CoF6Sn (R-3); r²SCAN; enthalpy of formation -2.56 eV per atom
ordered Sc0.25In0.25Al0.5N (P-4m2), at 5 GPa; HSE; calculated smallest valence-to-conduction band gap at the same k-point 3.356 eV
Ag4NiRh (Pmmm), on the lattice of RhPdAg4; HSE (remark: doubtful); spin polarization near the Fermi level -29.51 %
Al2IrRu3Ti2 (P4/mmm); optB88-vdW; calculated bandgap 0.00 eV